Computed values

pyrite-type PdN₂, ruthenium atom occupying a palladium lattice site, 1/16 substitution by HSE06 (remark: doubtful: it includes the strain energy of another functional's geometry) => substitutional energy 0.58 eV
α-Gd₂S₃, arsenic atom occupying a sulfur lattice site (site 3 of 3), 1/24 substitution by PET-OMat-S+D3(BJ) (machine-learned potential) => substitutional energy 2.87 eV
Ag2Cu3In (space group P3m1), Mg substituting for Ag (site 3 of 4), 1 in 16 by HSE06 (remark: doubtful: it includes the strain energy of another functional's geometry) => substitutional energy -0.59 eV
cubic perovskite BaMoO₃ (space group Pm3̄m, #221), arsenic atom occupying an oxygen lattice site, 1/24 substitution by HSE06 (remark: doubtful: the cell isn't fully relaxed) => substitutional energy 6.81 eV